First-principles data

Ni2Sb3 [R-3c] by DFT (r2SCAN) → density of states at the Fermi level 0.48 per eV per atom
YMgAu₂ [No. 123] by DFT (r2SCAN) → density of states at the Fermi level 0.44 per eV per atom
ZnGa₄ [No. 123] by DFT (r2SCAN) → density of states at the Fermi level 0.39 per eV per atom
TaPd₂ [No. 71] by DFT (r2SCAN) → density of states at the Fermi level 0.57 per eV per atom